DFT results

Calculations on the band of the Mo-Cl stretch of Cl bonded to Mo (mixed with the skeletal bend at Mo bonded to Cl, two O and Si; one mode per cell) at the reacting site after the step Si-H* + MoO2Cl2 → Si-MoO2Cl* + HCl on (111) face of silicon with one hydrogen atom chemisorbed on each outermost atom (simulation cell of 1.2 nm²) with PBEsol (remark: not checked against measurements; the product may have lower forms; rough, from few k-points) yield an IR band intensity per simulation cell (sum over both field directions parallel to the surface) of 57 km/mol. With PBEsol, we obtain for the band of the Si-O stretch of OH bonded to Si (mixed with the motion of the slab's own bonds; 3 modes per cell) at the reacting site before the step O-H* + SiH3(NiPr2) → O-SiH3* + HNiPr2 on amorphous SiO2 with 4.1 OH per nm² (1.5 nm² cell) (remark: not checked against measurements; one small patch, and a learned potential made the glass; rough, from few k-points) an IR band intensity per simulation cell (sum over both field directions parallel to the surface) of 300 km/mol.